Simulation summary

When FeCo2Ni5 (Cmmm) is calculated with PBEsol, the bulk modulus B is 231 GPa.

When Au3Ag6In2 (C2/m) is calculated with PBEsol, the bulk modulus B is 122 GPa.

We ran PET-OMat-S (machine-learned potential) on Co2AlSi (Fm-3m) and found that its bulk modulus B is 197 GPa.

When Sc6InN7 (I4/mmm) is calculated with PBEsol, the bulk modulus B is 207 GPa.

When PbCdSn2SeS3 (Cm) is calculated with PET-MAD-S 1.6 (machine-learned potential), the bulk modulus B is 43 GPa.

When PdAuSnBi (P3m1) is calculated with PET-MAD-S 1.6 (machine-learned potential), the bulk modulus B is 78 GPa.

We ran MACE-MPA-0 (machine-learned potential) on La2RuNi3Si4 (P-4m2) and found that its bulk modulus B is 104 GPa.

When Pd10Au2SbAs (I4/mmm) is calculated with SevenNet-l3i5 (machine-learned potential), the bulk modulus B is 136 GPa.

We ran PBEsol on RhCo (P3m1) and found that its bulk modulus B is 257 GPa.

When Al4Se3STe2 (Cm) is calculated with r2SCAN, the bulk modulus B is 28 GPa.

When RhPt3In (Cmcm) is calculated with MACE-MPA-0 (machine-learned potential), the bulk modulus B is 194 GPa.

We ran PBEsol on Cu7Zn2 (P-62m) and found that its bulk modulus B is 151 GPa.